Formula; Space group; Theory; Remark; Alloy formation enthalpy from the Imm2 parent compounds Pb₃Sn₂Se₂Te₃ and Pb₃Sn₂S₂Te₃ [meV per atom]
Pb3Sn2SeSTe3; C2; GGA-PBE; doubtful: it includes the strain energy of another functional's geometry; 0.498
Pb₆Sn₄SeS₃Te₆; C2, no. 5; DFT-LDA; doubtful: the cell and its end members may not have kept one structure; 0.645